DFT results

With DFT (r2SCAN), we obtain for Mg7Sb (Fm-3m) an electronic density of states N(EF) with SO coupling of 0.37 per eV per atom.
Calculations on CoIr2Pt (P4mm) with DFT (r2SCAN) yield an electronic density of states N(EF) with SO coupling of 1.04 per eV per atom and a cohesive energy including spin-orbit coupling of 5.62 eV/atom.
With DFT (r2SCAN), we obtain for HfMn3Pt12 (P4/mmm, tetragonal) an electronic density of states N(EF) with SO coupling of 0.69 per eV per atom and a cohesive energy including spin-orbit coupling of 5.49 eV/atom.
With DFT (r2SCAN), we obtain for Ni2SbTi2 (P4/mbm, tetragonal) an electronic density of states N(EF) with SO coupling of 0.46 per eV per atom.
Calculations on AuNi2PdSc4 (R-3m, rhombohedral) with DFT (r2SCAN) yield an electronic density of states N(EF) with SO coupling of 0.61 per eV per atom.
Calculations on Hf2Fe2Al (Cmmm) with DFT (r2SCAN) yield an electronic density of states N(EF) with SO coupling of 0.58 per eV per atom and a cohesive energy including spin-orbit coupling of 5.13 eV/atom.
Calculations on BaSe6Ta3 (P6_3/mcm, hexagonal) with r2SCAN+rVV10 yield an electronic density of states N(EF) with SO coupling of 0.40 per eV per atom.
Calculations on Ag2SnTe3 (Cc) with r2SCAN+rVV10 yield an electronic density of states N(EF) with SO coupling of 0.006 per eV per atom.
With DFT (r2SCAN), we obtain for WFeB3 (Cmcm) an electronic density of states N(EF) with SO coupling of 0.34 per eV per atom and a cohesive energy including spin-orbit coupling of 6.33 eV/atom.
With DFT (r2SCAN), we obtain for Ga3La3Pt8 (C2/m, monoclinic) an electronic density of states N(EF) with SO coupling of 0.33 per eV per atom.
Calculations on Cu5La12Sn (Immm, orthorhombic) with DFT (r2SCAN) yield an electronic density of states N(EF) with SO coupling of 0.97 per eV per atom.
Calculations on Nb6PtCu (Pm-3) with DFT (r2SCAN) yield an electronic density of states N(EF) with SO coupling of 1.18 per eV per atom and a cohesive energy including spin-orbit coupling of 6.11 eV/atom.
With DFT (r2SCAN), we obtain for IrMo3 (Pm-3n, cubic) an electronic density of states N(EF) with SO coupling of 1.03 per eV per atom.
With DFT (r2SCAN), we obtain for BSn3Zr5 (P6_3/mcm, hexagonal) an electronic density of states N(EF) with SO coupling of 0.54 per eV per atom.
With DFT (r2SCAN), we obtain for HfNiSc (Pnma, orthorhombic) an electronic density of states N(EF) with SO coupling of 0.60 per eV per atom and a cohesive energy including spin-orbit coupling of 5.24 eV/atom.
Calculations on I4IrRa4 (C2/m, monoclinic) with r2SCAN+rVV10 yield an electronic density of states N(EF) with SO coupling of 0.30 per eV per atom.
Calculations on HfSe6V2 (C2/m, monoclinic) with r2SCAN+rVV10 yield an electronic density of states N(EF) with SO coupling of 0.30 per eV per atom.
With DFT (r2SCAN), we obtain for BGeHf3 (Cmcm, orthorhombic) an electronic density of states N(EF) with SO coupling of 0.49 per eV per atom.
With r2SCAN+U, we obtain for CdF6MoTl2 (Fm-3m, cubic) an electronic density of states N(EF) with SO coupling of 0.16 per eV per atom.
With DFT (r2SCAN), we obtain for Hf2Fe (I4/mcm) an electronic density of states N(EF) with SO coupling of 0.86 per eV per atom and a cohesive energy including spin-orbit coupling of 5.56 eV/atom.
With DFT (r2SCAN), we obtain for CoGa3Ir2 (P4/mmm, tetragonal) an electronic density of states N(EF) with SO coupling of 0.25 per eV per atom.
With DFT (r2SCAN), we obtain for Sr3Pd2Au2Si4 (Immm) an electronic density of states N(EF) with SO coupling of 0.46 per eV per atom.
With r2SCAN+rVV10, we obtain for K3PaSc2Se6 (C2/m, monoclinic) an electronic density of states N(EF) with SO coupling of 0.52 per eV per atom.
Calculations on La4SnGeN (Cmcm) with DFT (r2SCAN) yield an electronic density of states N(EF) with SO coupling of 0.50 per eV per atom.
Calculations on PbSc3(BO3)4 (R32) with DFT (r2SCAN) yield an electronic density of states N(EF) with SO coupling of 0.12 per eV per atom.
Calculations on Y2Rh4Pt2B (I4/mmm) with DFT (r2SCAN) yield an electronic density of states N(EF) with SO coupling of 0.83 per eV per atom and a cohesive energy including spin-orbit coupling of 5.96 eV/atom.
With r2SCAN+rVV10, we obtain for GaGeTe3 (Cmc2_1, orthorhombic) an electronic density of states N(EF) with SO coupling of 0.44 per eV per atom.
With DFT (r2SCAN), we obtain for HfMn2Ti (P4/mmm, tetragonal) an electronic density of states N(EF) with SO coupling of 1.14 per eV per atom and a cohesive energy including spin-orbit coupling of 4.35 eV/atom.
With DFT (r2SCAN), we obtain for AlHf2Si2 (Immm, orthorhombic) an electronic density of states N(EF) with SO coupling of 0.38 per eV per atom and a cohesive energy including spin-orbit coupling of 5.66 eV/atom.
With DFT (r2SCAN), we obtain for TlCu2(SeO3)2 (P-1) an electronic density of states N(EF) with SO coupling of 0.20 per eV per atom.
Calculations on Au4Mg5Rh (P4/mmm, tetragonal) with DFT (r2SCAN) yield an electronic density of states N(EF) with SO coupling of 0.28 per eV per atom.
Calculations on CoIrO4 (Cmmm, orthorhombic) with r2SCAN+U yield an electronic density of states N(EF) with SO coupling of 0.27 per eV per atom.